DFT results

An N atom (bonded to 2 H and N, and to Hf of the surface; donating an H bond to O) of intact adsorbed N2H4 on aminated (001) surface of monoclinic HfO2 with 3.8 bridging NH2 and 3.8 bridging OH groups per nm² (adsorption density 0.95 nm⁻²) was studied in PBEsol ΔSCF on r²SCAN+rVV10 geometries (remark: not checked against measurements; the surface is metastable, as it has a lower form), where its N 1s XPS chemical shift referenced to the N atom bonded to N and 2 H in the free N2H4 molecule equals -0.67 eV.

An N atom (bonded to 1 H at 1.01 Å, 1 Al at 1.91 Å and 2 Ga at 1.96 to 1.97 Å; bonded to the added H; 6.1 Å into the Al0.25Ga0.75N from the interface at the N face (000-1) of Al0.25Ga0.75N) at interstitial H (charge +1; 5.1 Å into the Al0.25Ga0.75N from the interface at the N face (000-1) of Al0.25Ga0.75N) in a stack of Si3N4 on the polar faces of Al0.25Ga0.75N was studied in r²SCAN ΔSCF on HSE06 geometries (remark: atoms' shifts narrowly missed their lab check; one small model of the interface), where its N 1s binding energy shift with respect to the same atom without the defect equals 1.39 eV.

An N atom (in C8H19HfN2O2; bonded to 2 C and Hf; one of 2 alike) of the adsorbed product of the step O-Hf(NEtMe)3* + AcOH → O-Hf(NEtMe)2(OAc)* + HNEtMe (earlier: Hf(NEtMe)4 binds at O-H and loses NEtMe as HNEtMe) on α-cristobalite SiO2(101) with 4.9 single silanols per nm² (coverage 0.61 per nm²) was studied in PBEsol ΔSCF on r²SCAN+rVV10 geometries (remark: not checked against measurements; the product may have lower forms), where its binding-energy offset of the N 1s photoemission line from that of N bonded to one Hf and 2 C in Hf(NMeEt)4 gas equals -0.07 eV.

The complex formed by an In substitutional on Ga and a Ge substitutional on Ga in GaN (charge +1, atom: N with 1 Ge at 1.86 Å, 2 Ga at 1.97 to 1.98 Å and 1 In at 2.14 Å, 1.9 Å from the defect) was studied in r²SCAN ΔSCF (remark: such values missed their lab check), where its N 1s core-level binding energy shift from the defect-free crystal equals 0.77 eV, its initial-state N 1s binding-energy shift with respect to the pristine crystal equals 0.82 eV and its final-state contribution to the N 1s core-level shift relative to the perfect crystal equals -0.05 eV.

Within r²SCAN ΔSCF on r²SCAN+rVV10 geometries, an N atom (in C6H14NSi; bonded to 2 C and Si) of reacted SiH3(NiPr2) (split into C6H14NSi (on N and Si), H (on Si) and 2 × H (on N)) on clean β-Si3N4(0001) surface (adsorption density 0.67 nm⁻²) (remark: not checked against measurements; the surface is metastable, as it has a lower form; other products may be lower) is found to have a N 1s CLS (reference: N bonded to 2 C and Si in SiH3(NiPr2) gas) of -0.21 eV, an initial-state contribution to the N 1s core-level shift relative to N bonded to 2 C and Si in gaseous SiH3(NiPr2) of 0.95 eV and a final-state (screening) contribution to the N 1s core-level shift relative to N bonded to 2 C and Si in gaseous SiH3(NiPr2) of -1.16 eV.